With LAK on r2SCAN geometries, we obtain for the 36 In atoms in amorphous indium gallium zinc oxide with an atomic ratio of In:Ga:Zn = 3:2:1 (defect-free, quenched sample 8) (remark: such values missed their lab check, which had only other elements; a learned potential made the glass) a mean absolute C_Q(¹¹⁵In) (all sites) of 219 MHz, a ¹¹⁵In QCC C_Q (mean magnitude over the 14 atoms with an oxygen coordination number of 5) of 223 MHz and a ¹¹⁵In QCC C_Q (mean magnitude over the 21 atoms with an oxygen coordination number of 6) of 205 MHz. Calculations on the 18 In atoms in amorphous In-Zn oxide (In:Zn = 1:3) (defect-free, quenched sample 7) with LAK on r2SCAN geometries (remark: such values missed their lab check, which had only other elements; a learned potential made the glass) yield a mean absolute C_Q(¹¹⁵In) (all sites) of 182 MHz, a ¹¹⁵In QCC C_Q (mean magnitude over the 10 atoms with an oxygen coordination number of 5) of 184 MHz and a ¹¹⁵In QCC C_Q (mean magnitude over the 7 atoms with an oxygen coordination number of 6) of 178 MHz. Calculations on the 48 In atoms in amorphous In-Ga oxide (In:Ga = 2:1) (defect-free, quenched sample 8) with r2SCAN with semicore states (remark: such values missed their lab check, which had only other elements; a learned potential made the glass) yield a mean absolute C_Q(¹¹⁵In) (all sites) of 234 MHz, a ¹¹⁵In QCC C_Q (mean magnitude over the 14 atoms with an oxygen coordination number of 5) of 241 MHz, a ¹¹⁵In QCC C_Q (mean magnitude over the 30 atoms with an oxygen coordination number of 6) of 233 MHz and a ¹¹⁵In QCC C_Q (mean magnitude over the 4 atoms with an oxygen coordination number of 7) of 221 MHz. With LAK on r2SCAN geometries, we obtain for non-crystalline In-Ga oxide of metal composition In:Ga = 3:1 (defect-free) (remark: such values missed their lab check, which had only other elements; a learned potential made the glass) a site- and sample-averaged magnitude of the quadrupolar coupling C_Q for ¹¹⁵In (8 quenched samples) of 202 MHz, a ¹¹⁵In NMR quadrupolar coupling C_Q (mean absolute value, minimum over 8 melt-quench models) of 190 MHz, an upper end of the range of mean ¹¹⁵In C_Q magnitudes across 8 quenched samples of 217 MHz and a 1σ dispersion of the mean absolute C_Q(¹¹⁵In) over 8 quenched samples of 11 MHz. Calculations on the 24 In atoms in amorphous In-Zn oxide (In:Zn = 1:2) (defect-free, quenched sample 5) with LAK on r2SCAN geometries (remark: such values missed their lab check, which had only other elements; a learned potential made the glass) yield a mean absolute C_Q(¹¹⁵In) (all sites) of 186 MHz, a ¹¹⁵In QCC C_Q (mean magnitude over the 3 atoms with an oxygen coordination number of 4) of 205 MHz, a ¹¹⁵In QCC C_Q (mean magnitude over the 7 atoms with an oxygen coordination number of 5) of 227 MHz and a ¹¹⁵In QCC C_Q (mean magnitude over the 14 atoms with an oxygen coordination number of 6) of 162 MHz. With LAK on r2SCAN geometries, we obtain for the 24 In atoms in amorphous indium gallium zinc oxide with an atomic ratio of In:Ga:Zn = 2:3:1 (defect-free, quenched sample 3) (remark: such values missed their lab check, which had only other elements; a learned potential made the glass) a mean absolute C_Q(¹¹⁵In) (all sites) of 203 MHz, a ¹¹⁵In QCC C_Q (mean magnitude over the 3 atoms with an oxygen coordination number of 5) of 293 MHz and a ¹¹⁵In QCC C_Q (mean magnitude over the 19 atoms with an oxygen coordination number of 6) of 178 MHz.